According to a photodiode's simulation (drift-diffusion, with HSE06's gap and AMSET on r2SCAN's bands), Se8S in C2, No. 5 (wavelength: 580, thickness: 500, diameter: 5, bias: 0, gap: HSE06, bands: semilocal) has a saturation current density J_sat of 5565.4 A/cm².
According to a photodiode's simulation (drift-diffusion, with HSE06's gap and AMSET on r2SCAN's bands), MgSnAsP in Cc, No. 9 has a saturation current density J_sat of 8864.5 A/cm² and a quantum efficiency at a wavelength of 470 nm of 100 %.